Calculated properties

| compound | symmetry | theory | result |
|---|---|---|---|
| Na4CdTl3 | P-4m2 | r2SCAN | formation energy per atom -0.17 eV per atom |
| InPbNaCl6 | P-31c | r2SCAN+rVV10 shifted to the HSE06 gap | static index of refraction (electronic only) 1.88; high-frequency dielectric constant ε∞ 3.53; refractive index n (λ = 589 nm) 1.93; long-wavelength refractive-index anisotropy 0.014; Δn at 589 nm 0.015; νd 23 |
| Fr2P3 | Fmmm | r2SCAN+rVV10 | minimum P–P interatomic distance 2.15 Å; dNN(Fr–P) 3.65 Å |
| Cs2RbSr2Br7 | I4/mmm | r2SCAN+rVV10 shifted to the HSE06 gap | static index of refraction (electronic only) 1.65; high-frequency dielectric constant ε∞ 2.72; refractive index n (λ = 589 nm) 1.68; long-wavelength refractive-index anisotropy 0.007; Δn at 589 nm 0.008; νd 35 |
| CdBiI | P21/m | r2SCAN+rVV10 | electron effective mass along the b axis 0.14 m0; electron effective mass along an axis tilted 20 degrees from [101] 0.23 m0; electron effective mass along an axis tilted 13 degrees from [10−1] 0.37 m0 |
| BaSr2Ag2 | P21/m | r2SCAN | plasma frequency 2.66 eV; rms electron group velocity at EF 3.83 ×10⁵ m/s; product of electrical resistivity ρ and carrier mean free path λ 28.9 ×10⁻¹⁶ Ω m²; ħω_p,min 2.35 eV; largest principal plasma frequency 3.00 eV; electrical resistivity times electron mean free path (ρ·λ) for transport along the best axis 23.1 ×10⁻¹⁶ Ω m² |
| ordered Hf0.5Zr0.5As | P63mc | r2SCAN | imaginary part of the interband dielectric function at 0.5 eV 49; imaginary part of the interband dielectric function at 0.75 eV 40; imaginary part of the interband dielectric function at 1 eV 34; imaginary part of the interband dielectric function at 1.25 eV 32; imaginary part of the interband dielectric function at 1.5 eV 28; imaginary part of the interband dielectric function at 2 eV 16 |
| BeSrRbBr5 | C2/c | r2SCAN+rVV10 | V/N 34.5 Å^3/atom |